compound  space group  method  remark  result
Zr$_{3}$Co$_{3}$Ge$_{2}$P  P$\bar{6}$2m, no. 189  DFT (r2SCAN)  -  max. atomic moment 1.32 μ_B; saturation magnetic polarisation J$_{s}$ 0.00 T; abs((N_↑ − N_↓)/(N_↑ + N_↓)) at E$_{F}$ 0.00 %; FM stabilisation energy against the most favourable competing order -37 meV per magnetic atom
Zr$_{3}$Co$_{3}$NiSn$_{3}$  P3m1, no. 156  DFT (r2SCAN)  -  max. atomic moment 1.45 μ_B; saturation magnetic polarisation J$_{s}$ 0.00 T; abs((N_↑ − N_↓)/(N_↑ + N_↓)) at E$_{F}$ 0.00 %
triclinic MnAgF6  P-1  r2SCAN+U  -  max. atomic moment 2.46 μ_B; saturation magnetic polarisation J$_{s}$ 0.23 T; FM stabilisation energy against the most favourable competing order -18 meV per magnetic atom
W$_{2}$FeB$_{2}$  P4/mbm, no. 127  DFT (r2SCAN)  -  max. atomic moment 2.39 μ_B; saturation magnetic polarisation J$_{s}$ 0.00 T; abs((N_↑ − N_↓)/(N_↑ + N_↓)) at E$_{F}$ 0.00 %; FM stabilisation energy against the most favourable competing order -63.6 meV per magnetic atom
Sc$_{4}$B$_{3}$Bi  Cmme, no. 67  DFT (r2SCAN)  -  max. atomic moment 0.80 μ_B; saturation magnetic polarisation J$_{s}$ 0.00 T; abs((N_↑ − N_↓)/(N_↑ + N_↓)) at E$_{F}$ 1 %; FM stabilisation energy against the most favourable competing order -82 meV per magnetic atom
MnCrVS3  P6322  r2SCAN+rVV10  -  max. atomic moment 4.21 μ_B; saturation magnetic polarisation J$_{s}$ 0.12 T; FM stabilisation energy against the most favourable competing order -201 meV per magnetic atom
TiGeRuO6  Pc  DFT (r2SCAN)  -  max. atomic moment 0.89 μ_B; saturation magnetic polarisation J$_{s}$ 0.00 T
ZrNbMoMn$_{3}$  P6$_{3}$mc, no. 186  DFT (r2SCAN)  -  max. atomic moment 2.91 μ_B; saturation magnetic polarisation J$_{s}$ 0.00 T; abs((N_↑ − N_↓)/(N_↑ + N_↓)) at E$_{F}$ 0.00 %; FM stabilisation energy against the most favourable competing order -77 meV per magnetic atom
orthorhombic Mn6WNb  Cmme  DFT (r2SCAN)  -  max. atomic moment 3.90 μ_B; saturation magnetic polarisation J$_{s}$ 0.00 T; abs((N_↑ − N_↓)/(N_↑ + N_↓)) at E$_{F}$ 0.00 %
CuCrVSe$_{4}$  Imma, no. 74  r2SCAN+rVV10  -  max. atomic moment 2.89 μ_B; saturation magnetic polarisation J$_{s}$ 0.35 T; abs((N_↑ − N_↓)/(N_↑ + N_↓)) at E$_{F}$ 60 %; FM stabilisation energy against the most favourable competing order 40 meV per magnetic atom
FeGeTe3  P21/m  r2SCAN+rVV10  -  max. atomic moment 2.97 μ_B; saturation magnetic polarisation J$_{s}$ 0.00 T; abs((N_↑ − N_↓)/(N_↑ + N_↓)) at E$_{F}$ 0.00 %; FM stabilisation energy against the most favourable competing order -33 meV per magnetic atom
Cs$_{2}$RhO$_{3}$  Immm, no. 71  DFT (r2SCAN)  the magnetic order is undecided  max. atomic moment 0.81 μ_B; saturation magnetic polarisation J$_{s}$ 0.00 T; abs((N_↑ − N_↓)/(N_↑ + N_↓)) at E$_{F}$ 0.00 %; FM stabilisation energy against the most favourable competing order -3 meV per magnetic atom
FeSnSe$_{3}$  P2$_{1}$/m, no. 11  r2SCAN+rVV10  the magnetic order is undecided  max. atomic moment 3.24 μ_B; saturation magnetic polarisation J$_{s}$ 0.00 T; abs((N_↑ − N_↓)/(N_↑ + N_↓)) at E$_{F}$ 0.00 %; FM stabilisation energy against the most favourable competing order -243 meV per magnetic atom
Y2NiSnSe6  P21/c  r2SCAN+rVV10  -  max. atomic moment 1.36 μ_B; saturation magnetic polarisation J$_{s}$ 0.00 T; FM stabilisation energy against the most favourable competing order -15 meV per magnetic atom
FeB4  Pnnm  DFT (r2SCAN)  the magnetic order is undecided  max. atomic moment 0.13 μ_B; saturation magnetic polarisation J$_{s}$ 0.06 T; abs((N_↑ − N_↓)/(N_↑ + N_↓)) at E$_{F}$ 58 %; FM stabilisation energy against the most favourable competing order 2 meV per magnetic atom
BiCuNi$_{2}$O$_{6}$  R3, no. 146  r2SCAN+U+rVV10  -  max. atomic moment 1.66 μ_B; saturation magnetic polarisation J$_{s}$ 0.22 T; FM stabilisation energy against the most favourable competing order -94 meV per magnetic atom
MnInO(AsO$_{4}$)  P$\bar{1}$, no. 2  r2SCAN+U+rVV10  -  max. atomic moment 4.19 μ_B; FM stabilisation energy against the most favourable competing order -8 meV per magnetic atom
NbCo$_{7}$P$_{24}$  R$\bar{3}$, no. 148  DFT (r2SCAN)  -  max. atomic moment 0.96 μ_B; saturation magnetic polarisation J$_{s}$ 0.00 T; abs((N_↑ − N_↓)/(N_↑ + N_↓)) at E$_{F}$ 0.00 %; FM stabilisation energy against the most favourable competing order -16 meV per magnetic atom
Sr$_{3}$Ti$_{4}$Si$_{16}$N$_{28}$  P$\bar{4}$3m, no. 215  DFT (r2SCAN)  the magnetic order is undecided  max. atomic moment 0.38 μ_B; saturation magnetic polarisation J$_{s}$ 0.04 T; abs((N_↑ − N_↓)/(N_↑ + N_↓)) at E$_{F}$ 100 %; FM stabilisation energy against the most favourable competing order 2 meV per magnetic atom
CuNiCoFeO$_{4}$  P2$_{1}$/m, no. 11  r2SCAN+U  -  max. atomic moment 3.86 μ_B; FM stabilisation energy against the most favourable competing order -66 meV per magnetic atom
Fe$_{4}$CoB$_{3}$  Fmm2, no. 42  DFT (r2SCAN)  -  max. atomic moment 2.46 μ_B; saturation magnetic polarisation J$_{s}$ 1.75 T; abs((N_↑ − N_↓)/(N_↑ + N_↓)) at E$_{F}$ 29 %; FM stabilisation energy against the most favourable competing order 63 meV per magnetic atom
VPdGe$_{2}$  P2$_{1}$/m, no. 11  DFT (r2SCAN)  -  max. atomic moment 1.60 μ_B; saturation magnetic polarisation J$_{s}$ 0.00 T; abs((N_↑ − N_↓)/(N_↑ + N_↓)) at E$_{F}$ 0.00 %; FM stabilisation energy against the most favourable competing order -116 meV per magnetic atom
NaFeMoO5  P3m1  r2SCAN+U  -  max. atomic moment 3.86 μ_B
Sc$_{2}$Tc$_{2}$O$_{7}$  Fd$\bar{3}$m, no. 227  DFT (r2SCAN)  -  max. atomic moment 1.66 μ_B; saturation magnetic polarisation J$_{s}$ 0.00 T; FM stabilisation energy against the most favourable competing order -47 meV per magnetic atom
KBa$_{3}$Sr$_{4}$Ta$_{2}$V$_{6}$O$_{24}$  R$\bar{3}$m, no. 166  DFT (r2SCAN)  -  max. atomic moment 0.96 μ_B; saturation magnetic polarisation J$_{s}$ 0.17 T; abs((N_↑ − N_↓)/(N_↑ + N_↓)) at E$_{F}$ 100 %; FM stabilisation energy against the most favourable competing order 21.9 meV per magnetic atom
Mn$_{8}$Ge  I4/mmm, no. 139  DFT (r2SCAN)  the magnetic order is undecided  max. atomic moment 3.70 μ_B; saturation magnetic polarisation J$_{s}$ 0.00 T; abs((N_↑ − N_↓)/(N_↑ + N_↓)) at E$_{F}$ 0.00 %
cubic SrCuO$_{3}$  -  DFT (r2SCAN)  the magnetic order is undecided  max. atomic moment 0.12 μ_B; saturation magnetic polarisation J$_{s}$ 0.07 T; abs((N_↑ − N_↓)/(N_↑ + N_↓)) at E$_{F}$ 48 %; FM stabilisation energy against the most favourable competing order 2 meV per magnetic atom
Ni$_{2}$TiSiO$_{6}$  R3, no. 146  r2SCAN+U  -  max. atomic moment 1.69 μ_B; saturation magnetic polarisation J$_{s}$ 0.00 T; FM stabilisation energy against the most favourable competing order -3 meV per magnetic atom
La$_{2}$CuTiO$_{6}$  C2/c, no. 15  hybrid DFT (HSE06)  -  max. atomic moment 0.69 μ_B; saturation magnetic polarisation J$_{s}$ 0.00 T; FM stabilisation energy against the most favourable competing order -126 meV per magnetic atom
MgMoO$_{3}$  Cmcm, no. 63  r2SCAN+U  -  max. atomic moment 0.54 μ_B; saturation magnetic polarisation J$_{s}$ 0.00 T; FM stabilisation energy against the most favourable competing order -39 meV per magnetic atom
Ag$_{4}$RuO$_{5}$  P$\bar{1}$, no. 2  DFT (r2SCAN)  -  max. atomic moment 1.32 μ_B; FM stabilisation energy against the most favourable competing order -65 meV per magnetic atom
La$_{2}$V$_{5}$Sb$_{3}$  P4mm, no. 99  r2SCAN+rVV10  the magnetic order is undecided  max. atomic moment 2.09 μ_B; saturation magnetic polarisation J$_{s}$ 0.07 T; abs((N_↑ − N_↓)/(N_↑ + N_↓)) at E$_{F}$ 31 %